DFT results

Task: estimate the r2SCAN+U+rVV10 result for CuMoTeO6 in P21212, no. 18.
Answer: ΘCW 13 K

Task: estimate the r2SCAN result for Hf3B2Bi in P63/mmc, no. 194.
Answer: hyperbolic window width 0.00 eV and avg. Im ε_inter for λ from 800 to 2500 nm 32